1. RhIrB (Fdd2): r2SCAN resistivity times mean free path along worst axis 15.8 ×10⁻¹⁶ Ω m², spin polarisation of current 22 %
2. FrLaS2 (R-3m): r²SCAN+rVV10 shifted to the HSE06 gap refractive index at 589 nm (across c) 2.29, refractive index at 589 nm (along c) 2.21